First-principles data

Calculations on Y3Zn2Al2Ge4As [R3m] with r2SCAN meta-GGA yield a B_0 of 80 GPa.

With r2SCAN+U, we obtain for AgVO3 [Pm] a B_0 of 60 GPa.

Calculations on HgZnSe2 [Pna21] (temperature: 900, bands: hse06, carriers: electrons, doping: 19) with AMSET without the carriers' screening of phonons (r2SCAN's bands fitted to HSE06's, with spin-orbit coupling) yield a S (AMSET, n_e = 10¹⁹ cm⁻³, T = 900 K) of -153 μV/K, an AMSET power factor at 900 K and optimal electron doping of 3.9 μW/(cm K²), a maximum n-type power factor along the best axis at 900 K (AMSET) of 4.3 μW/(cm K²), an AMSET peak σS² along the most favourable axis divided by σS² along the least favourable axis at equal n-type doping and 900 K of 1.2 and a maximum figure of merit zT under electron doping at 900 K using an assumed lattice thermal conductivity of 0.28.

With r2SCAN meta-GGA, we obtain for Bi₃Al₅O₁₂ [Ia3̄d, #230] a r2SCAN-BTE κ_l ∥ a at room temperature of 2.19 W m⁻¹ K⁻¹, a b-axis lattice thermal conductivity at room temperature from the Boltzmann transport equation with r2SCAN of 2.19 W m⁻¹ K⁻¹, a κ_ph ∥ c (300 K, BTE, r2SCAN) of 2.19 W m⁻¹ K⁻¹, a thermal-conductivity-weighted median phonon mean free path at room temperature from r2SCAN BTE calculations of 12.7 nm, an isotopically pure average lattice thermal conductivity at room temperature (r2SCAN, BTE) of 2.20 W m⁻¹ K⁻¹ and a 4ph scattering rate Γ_4ph normalised by the total rate for heat-carrying modes at room temperature (BTE with r2SCAN force constants) of 20.3 %.

Calculations on Re₄Al₇Ge [P4mm, #99] with r2SCAN meta-GGA yield a B_0 of 192 GPa.

With r2SCAN meta-GGA, we obtain for WB₃As₅ [P6₃mc, #186] a B_0 of 134 GPa.

With r2SCAN+rVV10, we obtain for ScZr₇N₈ [P6̄m2, #187] a second-largest principal plasma energy ħω_p as a fraction of the largest of 0.65, a solar absorptivity of a planar surface of 55 %, a T_vis (daylight, 10 nm thick film) of 58 %, a −Re(ε)/Im(ε) at a wavelength of 633 nm of 0.00, a reflectance R at λ = 633 nm of 36 % and a reflectance contrast between polarisations at 633 nm of 21 points.

Calculations on the Cs₂LiAs₇(213̄1) surface [R3m, #160] with r2SCAN+rVV10 (remark: perhaps lowered by a distortion) yield a surface energy of 0.24 J/m^2.

With HSE06 hybrid DFT, we obtain for GaRh₃S₆ [P2₁, #4] a calculated band gap of 1.49 eV.

Calculations on Mg₃HgTe₄ [I4̄2m, #121] with r2SCAN+rVV10 yield a calculated density of 4.81 g/cc, an E_compound − E_competing phases of 10 meV per atom and an atomization energy per atom of 2.81 eV/atom.

With r2SCAN meta-GGA, we obtain for Ti₄SiC₃ [R3̄m, #166] a magnetic moment per atom of 0.00 μ_B/atom.

With r2SCAN meta-GGA, we obtain for V₃NiB₅ [Cmcm, #63] an E_f of -0.69 eV/atom.